Compound  Space group  System  Method  Remark  Mean H–Y distance (defect H to 3 Y neighbours) [Å]
cubic Y2O3  Ia-3  vacancy of O next to interstitial H, charge +1, C1 symmetry  RPBE at r2SCAN's lattice  the H fills the vacancy  2.362